vdW-DF gives a film, in (110) orientation, of LaYRuCu (thickness ≈ 7 Å, Ni substituted for the outermost Cu) an electron work function of 2.62 eV. WC predicts that a (1 0 0) slab of La₄Ag₂O (I4/mmm) (12.4 Å slab) has an electron work function of 1.81 eV. PBEsol+D3(BJ) gives the point defect Bi_Se (site 4 of 5) in a sheet of Ga₆Se₅S (substitution level 1/15) (remark: doubtful) an electron work function of 5.49 eV. AM05 predicts that a film, in (100) orientation, of Ti₆RuFe (t_film ≈ 11 Å, surface ∥ parent {110}_tet, Ni replacing the outermost Fe) has an electron work function of 3.50 eV. r²SCAN gives the (0001) surface of La2Pd6B (P-3m1) (21.2 Å film) an electron work function of 3.82 eV. GGA-PBEsol gives a (1 0 1) slab of RhSn₄ (P4/nbm) (8.5 Å slab) an electron work function of 4.35 eV. GGA-PBEsol gives a (0 1 0) slab of TaRuSi (P2₁/m) (3.7 Å slab) an electron work function of 4.53 eV. r²SCAN predicts that a (1 0 1) slab of Sc₃Ru₂Pt (P4/mmm) (12.2 Å slab) has an electron work function of 3.33 eV. r²SCAN predicts that the (110) surface of Sc3PdNi2 (P4/mmm) (6.7 Å film) has an electron work function of 3.63 eV. vdW-DF2 predicts that a (112̄0) slab of SrAl₂H₂ (P3̄m1) (9.0 Å slab) has an electron work function of 3.98 eV. GGA-PBEsol gives a film, in (110) orientation, of YPdNiIn (film thickness ~9 Å) an electron work function of 3.47 eV. GGA-PBEsol gives a (1 0 0) slab of MnPdNiGa (I4̄m2) (9.5 Å slab) an electron work function of 4.45 eV.